Simulation summary

TiSHBr (R3m, rhombohedral) was studied in rVV10, where its lowest optical phonon at the zone centre (negative if imaginary) equals 138.9 cm⁻¹, its onset of strong absorption (10 per μm) equals 1.361 eV, its reflectance at 589 nm equals 34.20 %, its refractive index at 589 nm equals 3.766, its extinction coefficient at 589 nm equals 0.421 and its refractive index at 193 nm equals 1.343.
AgZnNbO4 (I-4, tetragonal) was studied in DFT-PBEsol, where its energy of formation equals -1.68 eV per atom.